Simulation summary

Nb4SiS8F3 (R3m, no. 160) was studied in vdW-DF3-opt2, where its magnetic moment equals 0.00 μB/atom.